First-principles data

Q: What does r²SCAN with a full core hole give for an O atom (of a hydroxyl; neighbours Ga at 1.89 Å (which has 4 O), Zn at 1.96 Å (4 O); H at 0.988 Å; 0.99 Å from the defect) at interstitial H (charge +1; as a hydroxyl; nearest metals Ga at 2.3 Å, Zn at 2.6 Å, Ga at 2.7 Å, Zn at 2.9 Å and Zn at 3.1 Å) in amorphous Ga-Zn mixed oxide with a molar Ga-to-Zn ratio of 1:5 (smeared by 1 eV, energy axis anchored to the peak position measured for ZnO) (remark: such values missed their lab check; a learned potential made the glass)?
A: The photon energy at which the O K-edge absorption cross section first reaches 0.25 Mb is 533.88 eV, the normalized first moment of the O K-edge XAS spectrum over 528–548 eV is 539.51 eV and the O K-edge absorption peak energy (single peak) is 538.6 eV.

Q: What does r²SCAN give for Cl trapped at a vacancy of Nb in NbN in P-6m2 (remark: not checked against measurements; the small cell strains the interstitial, raising its energy)?
A: The common logarithm of the vacancy content per matrix atom that puts half of the Cl in Cl–vacancy complexes at 100 °C is -66.4, the common logarithm of the vacancy content per matrix atom that puts half of the Cl in Cl–vacancy complexes at 400 °C is -37.0 and the common logarithm of the vacancy content per matrix atom that puts half of the Cl in Cl–vacancy complexes at 800 °C is -23.4.

Q: What does r²SCAN+rVV10 + harmonic transition-state theory on rescaled r²SCAN geometries and vibrations give for F interstitial migration in molybdenum phosphide MoP in P-6m2 (along [001], the fastest diffusion direction, p(HF) = p(H2) = 1 bar, assuming a dilute solution and no compound formation) (remark: not checked against measurements)?
A: The base-10 logarithm of the permeability in atoms per meter per second at 100 °C is -62.2, the base-10 logarithm of the permeability in atoms per meter per second at 400 °C is -26.4 and the base-10 logarithm of the permeability in atoms per meter per second at 800 °C is -9.7.

Task: estimate the DD-RSH-CAM result for Rh on Zn's site in zinc-blende ZnS in F-43m (remark: less sure for a partly filled d or f shell; a charge may not be stable).
Answer: (+1/+2) defect level above the top of the valence band 0.11 eV and (+1/+2) defect level below the bottom of the conduction band 3.98 eV

Q: What does HSE06 ΔSCF on r²SCAN geometries give for La on Hf's site next to interstitial H in monoclinic HfO2 in P21/c (charge -2, atom: Hf with 7 O at 1.98 to 2.33 Å and 1 H at 2.10 Å, 2.1 Å from the defect) (remark: such values missed their lab check, which had only other elements; the frozen core may make Hf's shifts 10 to 20% too large)?
A: The Hf 4f BE shift vs. pristine crystal is -0.70 eV.

Task: estimate the HSE06 on r²SCAN+rVV10 geometries result for a (001)-cut slab of θ-Al2O3 (C2/m) with 5 cationic layers and vacuum on both sides (indices in the a, b, c = 11.8, 2.9, 5.6 Å setting, adsorbate-free) (remark: not checked against measurements; the k-mesh can miss a band edge).
Answer: surface ionization potential on the side where the vacuum level lies higher 9.45 eV, electron affinity χ on the side with the higher vacuum level 4.75 eV, electron affinity (E_vac − EC), lower-E_vac surface 2.95 eV and calculated E_gap (counting any surface states) 4.70 eV

Task: estimate the r²SCAN result for Li_Ti substitutional defect in amorphous Ru50Ti50 (averaged over sites) (remark: a learned potential made the glass).
Answer: Bader charge of Li 0.82 e, Bader atomic volume of Li 2.9 Å^3, local moment on the Li atom 0 μ_B and nearest-neighbour distance from Li 2.45 Å

Q: What does HSE06-D3(BJ)//r²SCAN+rVV10 give for the etch step (*Ge)3GeH + Br(g) → (*Ge)3Ge• + HBr(g) (Br• taking H) on Ge(111) with a monolayer of H (one on each outermost Ge atom) (1.25 nm² surface cell) (remark: this method missed its lab check on barriers; no saddle was found; semilocal DFT tends to lower or remove radicals' barriers)?
A: The overall Ea (max. rise from any state to a later one, incl. desorption) is 0.31 eV.

Q: What does r²SCAN with half a core hole give for an O atom (neighbours Ga at 1.86 Å (which has 4 O), Zn at 2.03 Å (4 O), Zn at 2.11 Å (4 O), In at 2.27 Å (6 O)) in amorphous In-Ga-Zn oxide (In:Ga:Zn = 1:3:2) (defect-free, quenched sample 8, 1 eV broadening, energy scale calibrated to ZnO's measured peak) (remark: such values missed their lab check; a learned potential made the glass)?
A: The photon energy at which the O K-edge absorption cross section first reaches 0.25 Mb is 532.76 eV, the normalized first moment of the O K-edge XAS spectrum over 528–548 eV is 538.79 eV and the O K-edge absorption peak energy (single peak) is 535.9 eV.

Task: estimate the RPBE//rev-vdW-DF2 result for cleavage of SiHCl3* into SiHCl2* and Cl* on CoSi(100) with Co/Si termination and 8.5 preadsorbed Cl per nm² (surface cell area 1.17 nm²) (remark: the surface itself rearranges; the saddle has no imaginary mode on a rigid slab; the layer rearranges into a higher form than its reference, and a lower one may exist; the reactant is unbound in this method, so this means little).
Answer: activation energy from the adsorbed reactant 4.37 eV

Q: What does r²SCAN give for the oxygen-vacancy–sulfur complex near the interface of Al2O3-capped GaN(0001) (depth 0.8 Å in a-Al2O3 from interface 1 with the Ga face (0001) of GaN) (remark: one site in one model; a metastable level in HSE06; includes a wider rearrangement of the stack; the same calculation in HSE06 missed its lab check)?
A: The energy of the +2/+1 transition level relative to the valence-band edge of GaN is 0.48 eV.

Q: What does optB88-vdW on rev-vdW-DF2 geometries give for an ordered monolayer of the phosphonic acid C12H27O3P (R-PO(OH)2 → RPO3H* + ½ H2, R = dodecyl) on bare Pd(111) (3.81 molecules per nm², 1 per cell) (remark: not checked against measurements; r2SCAN+rVV10's magnetism here may be an artefact; noisy by about 0.05 eV)?
A: The work function of the surface without the monolayer is 5.58 eV.